Simulation summary

TaW3CN3 [Pmm2] / PBEsol / Debye temperature (elastic): 581.8 K
Ta2ZrMoP4 [No. 25] / PBEsol / Debye temperature (elastic): 480.6 K
AuRhCu2 [P4/mmm] / HSE06 (remark: doubtful: it relaxed to a cell whose proportions differ from the given one's by over 8%) / Debye temperature (elastic): 267.6 K
CaLuTeSe [R3m] / PBEsol / Debye temperature (elastic): 259.6 K
Cu2Ga2STe3 [No. 5] / PET-MAD-S 1.6 (machine-learned potential) / Debye temperature (elastic): 247.3 K
PbMg4Te2Se3 [No. 8] / PBEsol / Debye temperature (elastic): 145.3 K
Sn4CO [No. 10] / PBEsol / Debye temperature (elastic): 174.9 K
Mg2CdSc6In3 [No. 12] / PET-OMat-S (machine-learned potential) / Debye temperature (elastic): 292.9 K
YTiN2 [No. 166] / PBEsol / Debye temperature (elastic): 751.4 K
CsNaCdTe2 [I-4m2] / PBEsol / Debye temperature (elastic): 146.6 K
Cu2MnGeS4 [No. 82] / PET-OMat-S (machine-learned potential) / Debye temperature (elastic): 325.6 K
La2Au2Zn4InGa [No. 21] / SevenNet-0 (machine-learned potential) / Debye temperature (elastic): 155.0 K
ScNbO4 [No. 15] / PBEsol / Debye temperature (elastic): 504.8 K
WMoRh2 [No. 123] / PBEsol / Debye temperature (elastic): 471.1 K
LiYTe2 [I41/amd] / PBEsol / Debye temperature (elastic): 238.4 K
SrCaSc4O8 [No. 216] / MACE-MPA-0+D3(BJ) (machine-learned potential) / Debye temperature (elastic): 457.0 K
MoRuRhSi [I4/mmm] / PET-OMat-S (machine-learned potential) / Debye temperature (elastic): 514.8 K
InGaPoSe2 [No. 9] / r2SCAN / Debye temperature (elastic): 159.6 K
In3AsS3 [No. 8] / PBEsol / Debye temperature (elastic): 187.2 K
CaPbTi2O6 [No. 38] / PBEsol / Debye temperature (elastic): 392.2 K
SrW2O6 [No. 12] / HISS+SOC / Debye temperature (elastic): 378.7 K
Zn7S2Te5 [R3m] / PBEsol / Debye temperature (elastic): 245.2 K
Sr2CdO3 [No. 71] / PBEsol / Debye temperature (elastic): 364.7 K
Y4BiAsO4 [No. 65] / MACE-MPA-0 (machine-learned potential) / Debye temperature (elastic): 280.5 K
ZnTa2O6 [No. 5] / MACE-MPA-0 (machine-learned potential) / Debye temperature (elastic): 366.6 K
CuAuAg4 [No. 12] / HSE06 / Debye temperature (elastic): 194.5 K
RbBaSbCl6 [No. 149] / LDA (remark: doubtful: it relaxed to a cell whose proportions differ from the given one's by over 8%) / Debye temperature (elastic): 125.7 K
PdNiCuGa [No. 119] / PBEsol / Debye temperature (elastic): 363.5 K
SnGe2STe2 [No. 156] / PBEsol / Debye temperature (elastic): 249.7 K
LaScAg2F8 [No. 139] / PBEsol / Debye temperature (elastic): 302.5 K
Ca2SrO3 [No. 164] / LDA / Debye temperature (elastic): 581.2 K
TaNbC2 [Pmmn] / PBEsol / Debye temperature (elastic): 650.3 K